At the GFN1-xTB (tight binding) level, trigonal In$_2$AlP$_2$As (P3m1, no. 156) shows a K$_0$ of 63 GPa.